DFT results

AlAgSr (space group P2_1/c) by DFT-r2SCAN → Sr 4d projected DOS at the Fermi level (states/eV per Sr atom) 0.45, Ag 4d projected DOS at the Fermi level (states/eV per Ag atom) 0.055, Al 3p projected DOS at the Fermi level (states/eV per Al atom) 0.62
Zr2As (space group I4/mmm) by DFT-r2SCAN → Zr 4d projected DOS at the Fermi level (states/eV per Zr atom) 0.75, As 4s projected DOS at the Fermi level (states/eV per As atom) 0.012, As 4p projected DOS at the Fermi level (states/eV per As atom) 0.10
PrNi2Si2 (space group I4/mmm) by DFT-r2SCAN → Pr 5d projected DOS at the Fermi level (states/eV per Pr atom) 0.70, Ni 3d projected DOS at the Fermi level (states/eV per Ni atom) 0.75, Si 3p projected DOS at the Fermi level (states/eV per Si atom) 0.33
VTi4S8 (space group R-3m) by DFT-r2SCAN → Ti 3d projected DOS at the Fermi level (states/eV per Ti atom) 0.94, V 3d projected DOS at the Fermi level (states/eV per V atom) 0.12, S 3p projected DOS at the Fermi level (states/eV per S atom) 0.069
Cu3NiLa2As4 (space group P-4m2) by DFT-r2SCAN → La 5d projected DOS at the Fermi level (states/eV per La atom) 0.19, La 4f projected DOS at the Fermi level (states/eV per La atom) 0.089, Ni 3d projected DOS at the Fermi level (states/eV per Ni atom) 0.52, Cu 3d projected DOS at the Fermi level (states/eV per Cu atom) 0.10, As 4s projected DOS at the Fermi level (states/eV per As atom) 0.025, As 4p projected DOS at the Fermi level (states/eV per As atom) 0.28
Ti6MoRh5 (space group Cmmm) by DFT-r2SCAN → Ti 3d projected DOS at the Fermi level (states/eV per Ti atom) 0.95, Mo 4d projected DOS at the Fermi level (states/eV per Mo atom) 0.26, Rh 4d projected DOS at the Fermi level (states/eV per Rh atom) 0.73
BiAuPd5 (space group P4/mmm) by DFT-r2SCAN → Pd 4d projected DOS at the Fermi level (states/eV per Pd atom) 0.50, Au 5d projected DOS at the Fermi level (states/eV per Au atom) 0.25, Bi 6s projected DOS at the Fermi level (states/eV per Bi atom) 0.087, Bi 6p projected DOS at the Fermi level (states/eV per Bi atom) 0.52
SrCu2Ag (space group R3m) by DFT-r2SCAN → Sr 4d projected DOS at the Fermi level (states/eV per Sr atom) 0.48, Cu 3d projected DOS at the Fermi level (states/eV per Cu atom) 0.086, Ag 4d projected DOS at the Fermi level (states/eV per Ag atom) 0.039
Sc39N34 (space group P-3m1) by DFT-r2SCAN → Sc 3d projected DOS at the Fermi level (states/eV per Sc atom) 0.27, N 2p projected DOS at the Fermi level (states/eV per N atom) 0.015
Pt5Fe2Mn (space group Cmmm) by DFT-r2SCAN → Mn 3d projected DOS at the Fermi level (states/eV per Mn atom) 0.24, Fe 3d projected DOS at the Fermi level (states/eV per Fe atom) 0.97, Pt 5d projected DOS at the Fermi level (states/eV per Pt atom) 0.28
BiSnAu4La2 (space group P-3m1) by DFT-r2SCAN → La 5d projected DOS at the Fermi level (states/eV per La atom) 0.55, La 4f projected DOS at the Fermi level (states/eV per La atom) 0.072, Au 5d projected DOS at the Fermi level (states/eV per Au atom) 0.079, Sn 5s projected DOS at the Fermi level (states/eV per Sn atom) 0.044, Sn 5p projected DOS at the Fermi level (states/eV per Sn atom) 0.61, Bi 6s projected DOS at the Fermi level (states/eV per Bi atom) 0.024
Pd2RhSc4 (space group R-3m) by DFT-r2SCAN → Sc 3d projected DOS at the Fermi level (states/eV per Sc atom) 0.41, Rh 4d projected DOS at the Fermi level (states/eV per Rh atom) 0.089, Pd 4d projected DOS at the Fermi level (states/eV per Pd atom) 0.090